Computed values

compound & theory & result \\
\hline
O/Rh(111) at +1% strain & the mean of r2SCAN and BEEF-vdW & oxygen adsorption energy (θ = 1/4 ML) -1.96 eV; adsorption energy of oxygen on increasing the coverage from 1/4 to 1/2 ML -1.61 eV; energy change on swapping the surface and subsurface layers under oxygen 0.00 eV atom⁻¹ \\
oxygen on a monolayer of Pd on Pd on Pt(111) at +2.2% strain & BEEF-vdW (VASP, free layers: 2, k points: 12, layers: 4) & oxygen adsorption energy (θ = 1/4 ML) -1.22 eV; adsorption energy of oxygen on increasing the coverage from 1/4 to 1/2 ML -0.66 eV; E_ads(O) from 1/2 to 1 ML 0.43 eV \\
O/Fe(110) at +3% strain & RPA (GPAW) & oxygen adsorption energy (θ = 1/4 ML) -2.88 eV \\
+2.7% strained Zn/Zn/Cu(111) slab with adsorbed O atoms & r2SCAN (our DFT code, four layers) & oxygen adsorption energy (θ = 1/4 ML) -1.68 eV; adsorption energy of oxygen on increasing the coverage from 1/4 to 1/2 ML -1.49 eV \\
oxygen adsorbed on a single atomic layer of technetium on palladium (111) subjected to -2.2% strain & the mean of r2SCAN and BEEF-vdW & oxygen adsorption energy (θ = 1/4 ML) -3.68 eV; ω_⊥ of adsorbed O at θ = 1/4 ML 485 cm⁻¹; energy change on swapping the surface and subsurface layers under oxygen 0.76 eV atom⁻¹ \\
oxygen adsorbed on a single atomic layer of rhodium on osmium (0001) subjected to +1.6% strain & BEEF-vdW (Quantum ESPRESSO, free layers: 2, k points: 12, layers: 4) & oxygen adsorption energy (θ = 1/4 ML) -1.74 eV; ΔWF at 1/4 ML coverage 0.96 eV \\
oxygen chemisorbed on a one-atom-thick technetium overlayer on platinum on the (111) face of palladium & HSE06 (our DFT code, cutoff ev: 520, free layers: 2, k points: 16, layers: 4) & oxygen adsorption energy (θ = 1/4 ML) -3.96 eV; ΔWF at 1/4 ML coverage -0.21 eV \\
O/Zr(0001) at +2% strain & the mean of r2SCAN and BEEF-vdW & oxygen adsorption energy (θ = 1/4 ML) -6.12 eV; adsorption energy of oxygen on increasing the coverage from 1/4 to 1/2 ML -5.93 eV; E_ads(O) from 1/2 to 1 ML -5.30 eV; ΔWF at 1/4 ML coverage -0.18 eV; ω_⊥ of adsorbed O at θ = 1/4 ML 413 cm⁻¹; energy change on swapping the surface and subsurface layers under oxygen 0.00 eV atom⁻¹ \\
oxygen on Ti(0001) at +1% strain & BEEF-vdW (VASP, free layers: 3, k points: 12, layers: 7) & oxygen adsorption energy (θ = 1/4 ML) -5.82 eV; ΔWF at 1/4 ML coverage -0.09 eV \\
atomic oxygen on a Tc monolayer on W/Tc(0001) at a strain of +7.5% & BEEF-vdW (VASP, free layers: 2, k points: 12, layers: 4, spin orbit: False) & oxygen adsorption energy (θ = 1/4 ML) -3.78 eV; ω_⊥ of adsorbed O at θ = 1/4 ML 435 cm⁻¹ \\
-2% strained Fe/Fe/V(110) slab with adsorbed O atoms & the mean of r2SCAN and BEEF-vdW & oxygen adsorption energy (θ = 1/4 ML) -3.41 eV; adsorption energy of oxygen on increasing the coverage from 1/4 to 1/2 ML -2.32 eV; energy change on swapping the surface and subsurface layers under oxygen 0.00 eV atom⁻¹ \\
O/Re(0001) at -2% strain & HSE06 (VASP, free layers: 2, layers: 4) & oxygen adsorption energy (θ = 1/4 ML) -3.44 eV; adsorption energy of oxygen on increasing the coverage from 1/4 to 1/2 ML -3.30 eV; ΔWF at 1/4 ML coverage 0.24 eV \\
oxygen on a monolayer of Mo on W(110) & BEEF-vdW (VASP, free layers: 2, k points: 12, layers: 4) & oxygen adsorption energy (θ = 1/4 ML) -4.14 eV; ω_⊥ of adsorbed O at θ = 1/4 ML 468 cm⁻¹ \\
O/Cu(111) at +5% strain & r2SCAN (VASP, free layers: 2, k points: 12, layers: 4) & oxygen adsorption energy (θ = 1/4 ML) -1.95 eV; adsorption energy of oxygen on increasing the coverage from 1/4 to 1/2 ML -0.78 eV \\
oxygen chemisorbed on a one-atom-thick aluminum overlayer on silver on the (111) face of gold & RPA (VASP, free layers: 2, layers: 4) & oxygen adsorption energy (θ = 1/4 ML) -4.12 eV \\
atomic oxygen on a Hf monolayer on Zr/Hf(0001) at a strain of +2% & the mean of r2SCAN and BEEF-vdW & oxygen adsorption energy (θ = 1/4 ML) -6.36 eV; ΔWF at 1/4 ML coverage -0.25 eV; energy change on swapping the surface and subsurface layers under oxygen 0.033 eV atom⁻¹ \\
O/Ni(111) at -3% strain & HSE06 (VASP, k points: 12) & oxygen adsorption energy (θ = 1/4 ML) -1.93 eV; ΔWF at 1/4 ML coverage 1.85 eV \\
oxygen on a monolayer of Ir on Pt(111) at -3% strain & r2SCAN (our DFT code) & oxygen adsorption energy (θ = 1/4 ML) -2.11 eV; adsorption energy of oxygen on increasing the coverage from 1/4 to 1/2 ML -1.75 eV \\
oxygen chemisorbed on a one-atom-thick ruthenium overlayer on iridium on the (111) face of rhodium & r2SCAN (VASP, four layers) & oxygen adsorption energy (θ = 1/4 ML) -2.96 eV; ω_⊥ of adsorbed O at θ = 1/4 ML 503 cm⁻¹ \\
oxygen adsorbed on a single atomic layer of cobalt on nickel (111) subjected to +3% strain & RPA (VASP, free layers: 2, k points: 12, layers: 4) & oxygen adsorption energy (θ = 1/4 ML) -2.73 eV; adsorption energy of oxygen on increasing the coverage from 1/4 to 1/2 ML -1.51 eV \\
oxygen on a monolayer of Fe on Co on Fe(110) at +2% strain & the mean of r2SCAN and BEEF-vdW & oxygen adsorption energy (θ = 1/4 ML) -3.38 eV; adsorption energy of oxygen on increasing the coverage from 1/4 to 1/2 ML -2.22 eV; energy change on swapping the surface and subsurface layers under oxygen 0.25 eV atom⁻¹ \\
atomic oxygen on a Ni monolayer on Cu/Ni(111) at a strain of +3% & the mean of r2SCAN and BEEF-vdW & oxygen adsorption energy (θ = 1/4 ML) -2.72 eV; adsorption energy of oxygen on increasing the coverage from 1/4 to 1/2 ML -1.81 eV; E_ads(O) from 1/2 to 1 ML -0.24 eV; energy change on swapping the surface and subsurface layers under oxygen 0.40 eV atom⁻¹ \\
oxygen adsorbed on a single atomic layer of ruthenium on palladium (111) subjected to -2% strain & RPA (GPAW, k points: 12) & oxygen adsorption energy (θ = 1/4 ML) -2.81 eV \\
oxygen adsorbed on a single atomic layer of technetium on platinum (111) subjected to -3% strain & r2SCAN (our DFT code, four layers) & oxygen adsorption energy (θ = 1/4 ML) -3.67 eV; ω_⊥ of adsorbed O at θ = 1/4 ML 513 cm⁻¹ \\